Calculated properties

compound & space group & case & functional & theoretical smallest valence-to-conduction band gap at the same k-point [eV] \\
\hline
rhombohedral GaN4Sc2Y & R3m, No. 160 & in the unit cell of Sc2InGaN4 & hybrid DFT (HSE06) & 2.438 \\